Calculated properties

Compound & Symmetry & Case & Theory & Work function [eV] \\
\hline
PTa2 & Pnnm, no. 58 & (010) surface plane, terminated by Ta over TaP & r2SCAN meta-GGA & 4.5 \\
AgAl3Ca3Ge2 & P-62m, no. 189 & (11-21) surface plane, terminated by half a layer of AgAl over 2 Ge & r2SCAN meta-GGA & 3.9 \\
Ho2Al & Pnma & (100) surface, ending in Ho over Al & r2SCAN meta-GGA & 3.4 \\
Ta6CN2 & P-31m & (10-10) surface, ending in Ta2N over Ta2C & r2SCAN meta-GGA & 3.9 \\
Ca2Co12P7 & P-6 & (0001) surface, ending in CaCo6P3 over CaCo6P4 & r2SCAN meta-GGA & 4.0 \\
PTe2Y3 & C2/m, no. 12 & (131) surface plane, terminated by Y over YPTe2 & r2SCAN+rVV10 & 3.0 \\
orthorhombic ruthenium diboride & - & (010) surface plane, terminated by Ru over B & r2SCAN meta-GGA & 4.3 \\
IrTa3Zr2 & P63/mmc, no. 194 & (0001) surface plane, terminated by half a layer of Zr over 3 Ta & r2SCAN meta-GGA & 3.7 \\
Nd3S4 & I-43d, no. 220 & (110) surface plane, terminated by Nd over S & r2SCAN meta-GGA & 2.4 \\
La3Ni3Si7 & Amm2, no. 38 & (100) surface plane, terminated by La2NiSi3 over LaNi2Si4 & r2SCAN meta-GGA & 3.3 \\
Ir4Sc5Si10 & P4/mbm, no. 127 & (110) surface plane, terminated by half a layer of Sc over 2 Si & r2SCAN meta-GGA & 3.8 \\
monoclinic B3Ni4 & - & (110) surface plane, terminated by Ni over NiB & r2SCAN meta-GGA & 5.0 \\
MgInCr4Se8 & F-43m & (110) surface, ending in half a plane of Se over MgInCr2Se4, 2 Se and Cr & r2SCAN meta-GGA & 5.2 \\
Ru3ScZr2 & P4/mmm, no. 123 & (103) surface plane, terminated by Ru3ScZr2 over Ru3ScZr2 & r2SCAN meta-GGA & 4.1 \\
Be12Mo & I4/mmm, no. 139 & (100) surface plane, terminated by MoBe4 over Be & r2SCAN meta-GGA & 5.1 \\
Ga5NSr6 & R-3c, no. 167 & (10-11) surface plane, terminated by Ga over Ga, Sr, SrGa (out of Sr2Ga) and Sr & r2SCAN meta-GGA & 2.9 \\